DFT-r2SCAN predicts that a neutral copper vacancy in Cs6Cu12ScTi2Mo2ReTe8Se12S4 (Pm, monoclinic) (Cu-rich growth conditions) has a formation energy E_f of 0.67 eV.

DFT-r2SCAN gives a neutral cobalt vacancy in ordered MnCoNiGe0.25Si0.75 (P4mm, tetragonal) (Co-rich growth conditions) a formation energy E_f of 0.83 eV.

DFT-r2SCAN gives a neutral In vacancy in InTi4N5 (C2/m) (In-rich) a formation energy E_f of 0.37 eV.

DFT-r2SCAN predicts that a neutral aluminum vacancy in Ca7Mg10Al16Te40 (R3, rhombohedral) (Al-rich growth conditions) has a formation energy E_f of 0.77 eV.

DFT-r2SCAN gives a neutral nitrogen vacancy in NaB3N (P-3m1, trigonal) (N-rich growth conditions) a formation energy E_f of 5.43 eV.

DFT-r2SCAN predicts that a neutral silicon vacancy in Cs2BeSiH6 (P3m1, trigonal) (Si-rich growth conditions) has a formation energy E_f of 0.60 eV.

DFT-r2SCAN gives a neutral sulfur vacancy in Y8P3S4 (C2/m, monoclinic) (S-rich growth conditions) a formation energy E_f of 4.85 eV.

DFT-r2SCAN gives a neutral tin vacancy in Ti25Pd27Sn26 (R3, rhombohedral) (Sn-rich growth conditions) a formation energy E_f of 3.16 eV.

r²SCAN+rVV10 gives a neutral iodine vacancy in Cs6PdI4 (R-3c, rhombohedral) (I-rich growth conditions) a formation energy E_f of 3.64 eV.

DFT-r2SCAN gives a neutral oxygen vacancy in NbO(AsO4) (Pnma, orthorhombic) (O-rich growth conditions) a formation energy E_f of 2.03 eV.

DFT-r2SCAN predicts that a neutral N vacancy in Hf3GeN (Cmcm) (N-rich) has a formation energy E_f of 4.36 eV.

r²SCAN+rVV10 gives a neutral zinc vacancy in Cs7Zn12InSe16 (P1, triclinic) (Zn-rich growth conditions) a formation energy E_f of -1.09 eV.

DFT (LDA) gives a neutral Cu vacancy in Ti4CuAu3 (Pmm2) (Cu-rich) a formation energy E_f of 1.87 eV.

DFT-r2SCAN gives a neutral oxygen vacancy in Li8NbO6 (P-1, triclinic) (O-rich growth conditions) a formation energy E_f of 6.77 eV.

DFT-r2SCAN gives a neutral oxygen vacancy in BaIn3Ta4O12 (R-3m, rhombohedral) (O-rich growth conditions) a formation energy E_f of 5.84 eV.

DFT-r2SCAN gives a neutral nitrogen vacancy in Li2MgHf2N4 (P63/mmc, hexagonal) (N-rich growth conditions) a formation energy E_f of 4.17 eV.

r²SCAN+rVV10 gives a neutral tellurium vacancy in Ag2SiTe3 (Imm2, orthorhombic) (Te-rich growth conditions) a formation energy E_f of 1.27 eV.

DFT-r2SCAN gives a neutral Ca vacancy in NaCa12Sn4SbTe18 (Cm) (Ca-rich) a formation energy E_f of 3.84 eV.

DFT-r2SCAN gives a neutral nitrogen vacancy in NaSr14B5N15 (P4/m, tetragonal) (N-rich growth conditions) a formation energy E_f of 0.36 eV.

r²SCAN+rVV10 predicts that a neutral tellurium vacancy in LiBiTe2 (R-3m, rhombohedral) (Te-rich growth conditions) has a formation energy E_f of 1.94 eV.

DFT-r2SCAN gives a neutral titanium vacancy in TiNiRh2 (P63/mmc, hexagonal) (Ti-rich growth conditions) a formation energy E_f of 4.70 eV.

DFT-r2SCAN predicts that a neutral bromine vacancy in La8LuSc7SbAsSe12S8Br2 (P1, triclinic) (Br-rich growth conditions) has a formation energy E_f of 3.72 eV.

DFT-r2SCAN predicts that a neutral oxygen vacancy in K2CaOsO6 (Fm-3m, cubic) (O-rich growth conditions) has a formation energy E_f of 1.51 eV.

r²SCAN+U predicts that a neutral arsenic vacancy in SrV11As8O35 (P4, tetragonal) (As-rich growth conditions) has a formation energy E_f of 2.16 eV.